DFT results

Formula & Space group & Functional & ΔEf [eV per atom] \\
\hline
tetragonal ordered Rb0.5Na0.5F & P4/mmm, no. 123 & PET-MAD-S 1.6 (machine-learned potential) & -2.76 \\